Simulation summary

According to r²SCAN, Re2WVB4 (#25) has a G-modulus of 178.1 GPa and an E-modulus of 457 GPa.